Calculations on the reaction TiCpCl2* → TiCl2* + (Cp)* on Si-terminated C54-TiSi2(111) with harmonic transition-state theory on r²SCAN+rVV10//rev-vdW-DF2 (remark: the same calculation in rev-vdW-DF2 missed its lab check on barriers; the saddle is mainly another motion than the bond's breaking) yield a log10 of the forward rate constant in s⁻¹ at 200 °C of 2.0, a log10 of the forward rate constant in s⁻¹ at 300 °C of 4.0 and a log10 of the forward rate constant in s⁻¹ at 400 °C of 5.4.
With transition-state theory on ωB97M-V//PBE0-D3(BJ), we obtain for the gas-phase reaction ZnMe(OEt) → ZnHMe + MeCHO (remark: not checked against measurements) a log10(k∞/s⁻¹) at 200 °C of -2.9, a log10(k∞/s⁻¹) at 300 °C of 0.0 and a log10(k∞/s⁻¹) at 400 °C of 2.0.
With r²SCAN with semicore states, we obtain for a Ga atom (bonded to 4 O at 1.83 to 1.89 Å) in amorphous InGaZnO4 of low density (4.75 g/cm³) (defect-free, quenched sample 4) (remark: such values missed their lab check; a learned potential made the glass) a ⁷¹Ga QCC (C_Q) of 15.9 MHz.
Calculations on the elementary step O3* + * → O2* + O* on Pt(111) with optB88-vdW//rev-vdW-DF2 (remark: not checked against measurements) yield a surface reaction energy ΔE, each adsorbate in its own cell of -1.62 eV.